Computed values

Formula, Case, Theory, Remark, EF relative to the VB edge [eV], Upward shift of the absorption onset energy [eV], Electron optical effective mass [m0], Unscreened plasma frequency [eV]
Zn2SnO4 (P4122) with W on 6.25% of the Zn sites (1.5×10²¹ cm⁻³), "periodic array of neutral dopants, site beside 6 O, at the undoped r2SCAN lattice, site symmetry 2, no spin-orbit coupling", HSE06 on r2SCAN geometries, this method missed its lab check, 4.550, 1.308, 0.455, 2.16